First-principles data

* β-gallium(III) oxide in C2/m, Ti_{Ga}–Al_{Ga} complex, charge 0, spin 1/2, on the Ga site with 6 O at a mean 2.00 Å and the Ga site with 6 O at a mean 2.00 Å, about C1 symmetry, nucleus: Ga with 4 O at 1.82 to 1.86 Å, 3.33 Å from the atom with the most spin: PBEsol on HSE06 geometries (remark: rough, as it's sensitive to the k-mesh; the isotropic part lacks core polarization) isotropic ⁶⁹Ga hyperfine coupling a 16.2 MHz, axial ⁶⁹Ga hyperfine coupling b (A∥ = a + 2b) 0.90 MHz
* alpha-gallium nitride, Li_{Ga}–Fe_{Ga} complex, charge -1, spin 3, about Cs symmetry, nucleus: Ga with 4 N at 1.90 to 1.98 Å, 3.15 Å from the atom with the most spin, mean of 2 alike: HSE06 (remark: a state with opposed spins is lower; not HSE06's ground state; the isotropic part lacks core polarization) isotropic ⁶⁹Ga hyperfine coupling a 11.6 MHz, axial ⁶⁹Ga hyperfine coupling b (A∥ = a + 2b) 1.24 MHz